formula  symmetry  system  measured  method  remark  result
rhombohedral Tl₃TeO₃F₃  R3  Zn atom occupying a Tl lattice site (Zn_Tl) (next to 3 F and 3 O), site fraction 1/9  -  DFT-PBEsol  -  substitutional energy -0.02 eV
Ba2SnTeS6  Pmn21  -  -  mBEEF  doubtful: it includes the strain energy of another functional's geometry  formation energy from the elements -1.07 eV/atom
GaAlSTe2  Cc  -  -  DFT-PBEsol  -  mh* (harmonic average over directions) 0.411 m_e; shear modulus (VRH average) 17.02 GPa; Young's modulus E in the Hill approximation 41.77 GPa; highest zone-center phonon frequency of the computed cell 456.2 cm-1; Poisson's ratio (Hill) 0.227; longitudinal sound speed in the polycrystalline material 3.262 km s⁻¹
scheelite-type VYO₄  -  -  -  N12  doubtful: it includes the strain energy of another functional's geometry  formation energy from the elements -2.93 eV/atom
trigonal AlAgS₂  P3m1  Li atom occupying an Ag lattice site (Li_Ag), site fraction 1/9  undoped AlAgS2 (chalcopyrite, I-42d): band gap = 3.13 eV  DFT-r2SCAN  -  calculated maximum gap around the Fermi energy 2.417 eV; calculated HOMO-LUMO energy gap ΔEHL 2.417 eV
tetragonal Al₄CoRh₃  P4/mmm  neutral antisite Rh on the Al sublattice (Rh_Al) (8-fold site), 32-atom supercell, referenced to the pure elements  -  DFT-PBEsol  -  E_f 3.15 eV
rhombohedral Au₃Ni₃Te₈  R-3m  As atom occupying an Au lattice site (As_Au) (4-fold site), site fraction 1/6  -  DFT-PBEsol  -  electronic density of states near the Fermi level (within about 0.4 eV) 0.603 states/eV per atom
Na4MgZnCl4Br4  Immm  -  -  PET-OMat-S (machine-learned potential)  -  shear modulus (VRH average) 10.31 GPa; Young's modulus E in the Hill approximation 25.88 GPa; highest zone-center phonon frequency of the computed cell 271.4 cm-1; formation energy referenced to the Cmmm phases of Na₂MgCl₂Br₂ and Na₂ZnCl₂Br₂ 0.256 meV per atom; Poisson's ratio (Hill) 0.255; longitudinal sound speed in the polycrystalline material 3.309 km s⁻¹